With HSE06, we obtain for interstitial Si near the interface of HfO2/SiO2 on Si(001) (2.5 Å into the amorphous HfO2 from interface 2, the first interface of SiO2 with HfO2, bonded to 1 Hf + 3 O at charge +2, bonded to 1 Hf + 3 O at charge 0) (remark: one site in one model; one charge is only metastable; the glass itself may hold the carrier; includes a wider rearrangement of the stack; not converged with the cell's size; this method missed its lab check; includes rebonding) a mass-weighted displacement ΔQ between the charge states (+2/0) of 14.0 amu^½ Å. With r2SCAN, we obtain for the complex formed by N on the C site and a Si vacancy in 4H-SiC (at the h site of C and the k site of Si, spin moment 1 μB in charge state 0 and 2 μB in charge state -1) (remark: may be a broken-symmetry spin state) a mass-weighted displacement ΔQ between the charge states (0/-1) of 0.62 amu^½ Å and a largest displacement of an atom between the charge states (0/-1) of 0.06 Å. Calculations on P on Si's site next to interstitial O in β-Si3N4 (space group P63/m) (net spin 1 μB at charge -2 and 0 μB at charge -3, in a metastable form at charge -3) with DD-r2SCAN (remark: one charge is never the lowest (negative U)) yield a mass-weighted displacement ΔQ between the charge states (-2/-3) of 8.24 amu^½ Å and a largest displacement of an atom between the charge states (-2/-3) of 1.09 Å. Calculations on Sc on Al's site next to a vacancy of Al in wurtzite AlN (space group P63mc) (net spin 3 μB at charge 0 and 2 μB at charge -1) with r2SCAN (remark: the spin is unsure) yield a mass-weighted displacement ΔQ between the charge states (0/-1) of 1.53 amu^½ Å and a largest displacement of an atom between the charge states (0/-1) of 0.16 Å. With HSE06, we obtain for an O vacancy in the interface region of SiO2 on Si(001), model 3 (at a depth of 4.2 Å in amorphous SiO2 from interface 1, 2-fold coordinated by Si) (remark: one site in one model; one charge is only metastable; this method missed its lab check; includes rebonding) a mass-weighted displacement ΔQ between the charge states (+2/0) of 10.9 amu^½ Å. With HSE06, we obtain for interstitial O atom in the vicinity of the a-Al2O3/a-In3GaZn2O8 interface (2.9 Å into amorphous Al2O3 from interface 2, bonded to 2 Al + 1 In at charge +2 and to 2 Al + 1 Zn at charge -2) (remark: one site in one model; a metastable level; includes a wider rearrangement of the stack; not converged with the cell's size; its depth differs with its charge; this method missed its lab check; includes rebonding) a mass-weighted displacement ΔQ between the charge states (-1/-2) of 21.5 amu^½ Å. Calculations on vacant O site near the junction of Al2O3 with the (001) surface of Si (lower Si(001)/a-Al2O3 interface (interface 2), 5.3 Å into the a-Al2O3, site bonded to 3 Al) with HSE06 (remark: one site in one model; one charge is only metastable; includes a wider rearrangement of the stack; not converged with the cell's size; a lower structure may be missing; this method missed its lab check; includes rebonding) yield a mass-weighted displacement ΔQ between the charge states (+2/+1) of 9.9 amu^½ Å. With HISS, we obtain for the complex formed by a substitutional As atom and a substitutional Sb atom in diamond cubic Si (space group Fd-3m, #227) (overall spin moment 1 μB when the defect charge is +1, 0 μB when it is 0) (remark: it has rearranged away from the named sites; the pair isn't bound at some charges) a mass-weighted displacement ΔQ between the charge states (+1/0) of 8.64 amu^½ Å and a largest displacement of an atom between the charge states (+1/0) of 0.89 Å. With r2SCAN, we obtain for Re on the Ga site in beta-Ga2O3 (6-coordinate Ga site, mean Ga–O bond length 2.00 Å, spin-only moments 2 μB (charge +2) and 3 μB (charge +1)) a mass-weighted displacement ΔQ between the charge states (+2/+1) of 1.55 amu^½ Å and a largest displacement of an atom between the charge states (+2/+1) of 0.10 Å. Calculations on W on In's site next to Zn on Ga's site in InGaZnO4 (space group P2/m) (with its cations ordered, on the In site with 6 O neighbours at a mean 2.19 Å, net spin 1 μB at charge +1 and 2 μB at charge 0, in a metastable form at charge +1) with HISS yield a mass-weighted displacement ΔQ between the charge states (+1/0) of 2.01 amu^½ Å and a largest displacement of an atom between the charge states (+1/0) of 0.14 Å. With r2SCAN, we obtain for a substitutional O atom in cubic diamond (C) (overall spin moment 0 μB when the defect charge is 0, 1 μB when it is -1) (remark: the spin is unsure; may be a broken-symmetry spin state) a mass-weighted displacement ΔQ between the charge states (0/-1) of 0.41 amu^½ Å and a largest displacement of an atom between the charge states (0/-1) of 0.08 Å. With DD-r2SCAN, we obtain for the complex formed by N on the O site and Li in an interstitial position in quartz (SiO2) (space group P3_221, #154) (overall spin moment 1 μB when the defect charge is +1, 0 μB when it is 0) a mass-weighted displacement ΔQ between the charge states (+1/0) of 1.94 amu^½ Å and a largest displacement of an atom between the charge states (+1/0) of 0.22 Å. Calculations on Ga on Si's site next to a vacancy of Ge in zinc-blende SiGe (space group F-43m) (an ordered alloy, net spin 1 μB at charge 0 and 2 μB at charge -1) with r2SCAN (remark: the same atoms are lower as another defect; the spin is unsure) yield a mass-weighted displacement ΔQ between the charge states (0/-1) of 2.81 amu^½ Å and a largest displacement of an atom between the charge states (0/-1) of 0.18 Å. With r2SCAN, we obtain for La on the Hf site in hafnon (HfSiO4) (overall spin moment 2 μB when the defect charge is +1, 1 μB when it is 0) (remark: less sure for a partly filled level; one charge would lose its carrier to a band; depends on the cell's size) a mass-weighted displacement ΔQ between the charge states (+1/0) of 0.44 amu^½ Å and a largest displacement of an atom between the charge states (+1/0) of 0.01 Å. With DD-r2SCAN, we obtain for the complex formed by a Hf vacancy and H in an interstitial position in baddeleyite-type HfO2 (overall spin moment 1 μB when the defect charge is -2, 0 μB when it is -3) (remark: one charge is never the lowest (negative U)) a mass-weighted displacement ΔQ between the charge states (-2/-3) of 3.62 amu^½ Å and a largest displacement of an atom between the charge states (-2/-3) of 0.57 Å. Calculations on As on the O site in α-Al2O3 (spin-polarized, total moment 0 μB at charge state +3 and 1 μB at charge state +2, not the lowest-energy structure but a metastable one at charge state +2) with HSE06 (remark: it has rearranged away from the named sites; one charge is never the lowest (negative U)) yield a mass-weighted displacement ΔQ between the charge states (+3/+2) of 3.60 amu^½ Å and a largest displacement of an atom between the charge states (+3/+2) of 0.34 Å.